Calculated properties

Within GGA-PBEsol, a neutral Si interstitial in GeSi3 in C2/m (32-atom cell) is found to have a largest shift of a host atom of 0.276 Å.
A neutral O interstitial in Ga2NP in P3m1 (under -4.5% of biaxial strain in the (0001) plane, 36-atom cell) was studied in GGA-PBE, where its largest shift of a host atom equals 0.567 Å.
A neutral hydrogen interstitial defect (H_i) in VTa2C3 in P-3m1 (24-atom simulation cell) was studied in GGA-PBE, where its largest shift of a host atom equals 0.191 Å.
A neutral hydrogen interstitial defect (H_i) in NbTaHfC3 in P3m1 (24-atom simulation cell) was studied in r²SCAN, where its largest shift of a host atom equals 0.177 Å.
Within GGA-PBEsol, neutral interstitial oxygen (O_i) in titanium dioxide in Imma (30-atom supercell at +3% (100) epitaxial strain) is found to have a largest shift of a host atom of 0.697 Å.
Neutral interstitial phosphorus (P_i) in AlB3P4 in P-43m (32-atom simulation cell) was studied in GGA-PBEsol, where its largest shift of a host atom equals 1.653 Å.
A neutral hydrogen interstitial defect (H_i) in ZrHf2S5Te in P3m1 (36-atom simulation cell) was studied in PBE+D3(BJ), where its largest shift of a host atom equals 0.157 Å.
A neutral oxygen interstitial defect (O_i) in NiAs-type CuSn (32-atom simulation cell) was studied in LDA, where its largest shift of a host atom equals 0.379 Å.
A neutral carbon interstitial defect (C_i) in In2Ca4N in I41/amd (28-atom simulation cell) was studied in GGA-PBEsol, where its largest shift of a host atom equals 0.787 Å.
Within LDA, a neutral oxygen interstitial defect (O_i) in ordered Ta0.5Nb0.5N in P-6m2 (36-atom simulation cell) is found to have a largest shift of a host atom of 0.147 Å.
Within GGA-PBEsol, neutral interstitial cobalt (Co_i) in magnesium cobalt sulfide in Fd-3m (28-atom simulation cell) is found to have a largest shift of a host atom of 0.383 Å.
A neutral carbon interstitial defect (C_i) in Ti5Ge3 in P63/mcm (32-atom simulation cell) was studied in GGA-PBEsol, where its largest shift of a host atom equals 0.111 Å.
Neutral interstitial indium (In_i) in AlInO3 in R3m (35-atom simulation cell) was studied in GGA-PBE, where its largest shift of a host atom equals 2.387 Å.
Within GGA-PBEsol, a neutral Cd interstitial in CdZnS2 in R3m (28-atom cell) is found to have a largest shift of a host atom of 2.841 Å.
A neutral O interstitial in HfZrO4 in P21 (24-atom cell) was studied in GGA-PBE, where its largest shift of a host atom equals 0.670 Å.
A neutral hydrogen interstitial defect (H_i) in GeSi2N4 in P21/m (28-atom simulation cell) was studied in GGA-PBE, where its largest shift of a host atom equals 0.678 Å.
A neutral carbon interstitial defect (C_i) in molybdenum mononitride in P63/mmc (32-atom supercell at -1% (0001) epitaxial strain) was studied in GGA-PBE, where its largest shift of a host atom equals 0.825 Å.
Within GGA-PBEsol, neutral interstitial indium (In_i) in In3NAs2 in P3m1 (24-atom simulation cell) is found to have a largest shift of a host atom of 1.071 Å.
Neutral interstitial selenium (Se_i) in Sn3S2Se in P-3m1 (24-atom simulation cell) was studied in GGA-PBEsol, where its largest shift of a host atom equals 0.601 Å.
Within LDA, a neutral oxygen interstitial defect (O_i) in copper in Fm-3m (27-atom simulation cell) is found to have a largest shift of a host atom of 0.156 Å.
Within GGA-PBE, a neutral lithium interstitial defect (Li_i) in c-silicon (32-atom simulation cell) is found to have a largest shift of a host atom of 0.084 Å.
Within GGA-PBEsol, a neutral oxygen monovacancy (V_O) (2-fold site) in lithium chromate in Cmcm (28-atom simulation cell) is found to have a largest shift of a host atom of 1.321 Å.
A neutral copper interstitial defect (Cu_i) in ordered GaP0.5As0.5 in Pm (24-atom simulation cell) was studied in r²SCAN, where its largest shift of a host atom equals 0.054 Å.
A neutral oxygen monovacancy (V_O) (4-fold site) in lutetium niobate in P2/c (24-atom simulation cell) was studied in r²SCAN, where its largest shift of a host atom equals 0.093 Å.
Within LDA, a neutral Hf interstitial in HfO2 in P42/nmc (under +2.25% of biaxial strain in the (001) plane, 24-atom cell) is found to have a largest shift of a host atom of 0.195 Å.
A neutral lithium interstitial defect (Li_i) in ordered Sc0.8Al0.2N in R-3m (40-atom simulation cell) was studied in GGA-PBE, where its largest shift of a host atom equals 0.263 Å.
A neutral H interstitial in Zr2Ti3N5 in R-3m (40-atom cell) was studied in GGA-PBEsol, where its largest shift of a host atom equals 0.114 Å.
A neutral Cu interstitial in InGaAlSb3 in Cm (36-atom cell) was studied in GGA-PBEsol, where its largest shift of a host atom equals 0.181 Å.
A neutral nitrogen interstitial defect (N_i) in InNa3 in I4/mmm (32-atom simulation cell) was studied in GGA-PBEsol, where its largest shift of a host atom equals 0.389 Å.
A neutral C interstitial in CSi3 in P-4m2 (32-atom cell) was studied in GGA-PBEsol, where its largest shift of a host atom equals 0.677 Å.
A neutral lithium interstitial defect (Li_i) in AlGa2As3 in P3m1 (36-atom simulation cell) was studied in GGA-PBE, where its largest shift of a host atom equals 0.120 Å.
A neutral Al interstitial in MgCu2-type SrAl2 in Fd-3m (24-atom cell) was studied in GGA-PBEsol, where its largest shift of a host atom equals 0.638 Å.